First-principles data

Formula & Space group & Method & Result \\
\hline
trigonal Ag$_{10}$In$_6$Ga & P$\bar{3}$1m & r²SCAN & interband ε2 (0.5 eV) 126; interband ε2 (0.75 eV) 66; interband ε2 (1 eV) 48; interband ε2 (1.25 eV) 36; interband ε2 (1.5 eV) 28; interband ε2 (2 eV) 20 \\
CoZn2Si & P63/mmc & r²SCAN & interband ε2 (3 eV) 14; interband ε2 (5 eV) 11 \\
tetragonal LaRh$_2$GaSi & I4mm & r²SCAN & interband ε2 (0.5 eV) 25; interband ε2 (0.75 eV) 32; interband ε2 (1 eV) 34; interband ε2 (1.25 eV) 22; interband ε2 (1.5 eV) 17; interband ε2 (2 eV) 15 \\
tetragonal Sr$_2$Ag$_3$ZnAl$_4$ & P$\bar{4}$m2 & r²SCAN & interband ε2 (3 eV) 5.4; interband ε2 (5 eV) 3.9 \\
full-Heusler Pd$_2$MnGe & - & r²SCAN & interband ε2 (0.5 eV) 51; interband ε2 (0.75 eV) 24; interband ε2 (1 eV) 15; interband ε2 (1.25 eV) 6.7; interband ε2 (1.5 eV) 8.2; interband ε2 (2 eV) 8.9 \\
Mg2RhTe & Cmcm & r²SCAN & interband ε2 (0.5 eV) 13; interband ε2 (0.75 eV) 5.8; interband ε2 (1 eV) 4.9; interband ε2 (1.25 eV) 3.7; interband ε2 (1.5 eV) 4.6; interband ε2 (2 eV) 9.1 \\
rhombohedral Ba$_2$PdGaAl$_6$ & R$\bar{3}$m & r²SCAN & interband ε2 (0.5 eV) 40; interband ε2 (0.75 eV) 36; interband ε2 (1 eV) 24; interband ε2 (1.25 eV) 21; interband ε2 (1.5 eV) 25; interband ε2 (2 eV) 28 \\
tetragonal Ti$_2$MnNiIr$_2$Ga$_2$ & P$\bar{4}$m2 & r²SCAN & interband ε2 (3 eV) 21; interband ε2 (5 eV) 13 \\
monoclinic Mg$_2$NiGa$_2$ & C2/m & r²SCAN & interband ε2 (0.5 eV) 67; interband ε2 (0.75 eV) 39; interband ε2 (1 eV) 34; interband ε2 (1.25 eV) 25; interband ε2 (1.5 eV) 20; interband ε2 (2 eV) 15 \\
LaYbS3 & Cmcm & r²SCAN & interband ε2 (0.5 eV) 19; interband ε2 (0.75 eV) 7.1; interband ε2 (1 eV) 3.0; interband ε2 (1.25 eV) 2.0; interband ε2 (1.5 eV) 1.5; interband ε2 (2 eV) 0.89 \\
monoclinic LaPd$_3$Zn$_9$ & C2/m & r²SCAN & interband ε2 (0.5 eV) 143; interband ε2 (0.75 eV) 88; interband ε2 (1 eV) 45; interband ε2 (1.25 eV) 26; interband ε2 (1.5 eV) 19; interband ε2 (2 eV) 13 \\
monoclinic YAu$_2$Sn$_2$ & P2$_1$/m & r²SCAN & interband ε2 (3 eV) 13; interband ε2 (5 eV) 6.0 \\
hexagonal Zr$_2$NiAl$_3$ & P6$_3$/mmc & r²SCAN & interband ε2 (3 eV) 14; interband ε2 (5 eV) 9.8 \\
tetragonal WMo$_6$Cr & P4/mmm & r²SCAN & interband ε2 (0.5 eV) 116; interband ε2 (0.75 eV) 117; interband ε2 (1 eV) 52; interband ε2 (1.25 eV) 35; interband ε2 (1.5 eV) 29; interband ε2 (2 eV) 29 \\
tetragonal WMoRh & I4mm & r²SCAN & interband ε2 (0.5 eV) 43; interband ε2 (0.75 eV) 46; interband ε2 (1 eV) 44; interband ε2 (1.25 eV) 54; interband ε2 (1.5 eV) 55; interband ε2 (2 eV) 35 \\
tetragonal CaTaVIr$_2$ & I$\bar{4}$m2 & r²SCAN & interband ε2 (3 eV) 9.9; interband ε2 (5 eV) 14 \\
PdBiSb & P4/nmm & r2SCAN+rVV10 & interband ε2 (0.5 eV) 86; interband ε2 (0.75 eV) 85; interband ε2 (1 eV) 80; interband ε2 (1.25 eV) 41; interband ε2 (1.5 eV) 27; interband ε2 (2 eV) 23 \\
trigonal AgSb$_4$Se$_7$ & P$\bar{3}$m1 & r2SCAN+rVV10 & interband ε2 (0.5 eV) 23; interband ε2 (0.75 eV) 16; interband ε2 (1 eV) 6.4; interband ε2 (1.25 eV) 9.0; interband ε2 (1.5 eV) 11; interband ε2 (2 eV) 20 \\
monoclinic La$_3$RhPt & P2$_1$/m & r²SCAN & interband ε2 (3 eV) 13; interband ε2 (5 eV) 8.4 \\
monoclinic Ni$_8$Ga$_2$Sb & C2/m & r²SCAN & interband ε2 (0.5 eV) 72; interband ε2 (0.75 eV) 48; interband ε2 (1 eV) 35; interband ε2 (1.25 eV) 27; interband ε2 (1.5 eV) 23; interband ε2 (2 eV) 15 \\
orthorhombic Sr$_2$Ag$_4$Zn$_3$ & Fmmm & r²SCAN & interband ε2 (0.5 eV) 108; interband ε2 (0.75 eV) 51; interband ε2 (1 eV) 32; interband ε2 (1.25 eV) 26; interband ε2 (1.5 eV) 19; interband ε2 (2 eV) 8.6 \\
monoclinic Sc$_5$CO$_5$ & C2/m & r²SCAN & interband ε2 (0.5 eV) 2.4; interband ε2 (0.75 eV) 0.67; interband ε2 (1 eV) 0.46; interband ε2 (1.25 eV) 2.3; interband ε2 (1.5 eV) 1.2; interband ε2 (2 eV) 0.95 \\
hexagonal Sr$_2$Ag$_2$BiAs & P$\bar{6}$m2 & r2SCAN+rVV10 & interband ε2 (0.5 eV) 4.6; interband ε2 (0.75 eV) 3.8; interband ε2 (1 eV) 4.3; interband ε2 (1.25 eV) 5.8; interband ε2 (1.5 eV) 5.8; interband ε2 (2 eV) 8.0 \\
Mg3RhPt2 & P4/mmm & r²SCAN & interband ε2 (3 eV) 8.5; interband ε2 (5 eV) 4.9 \\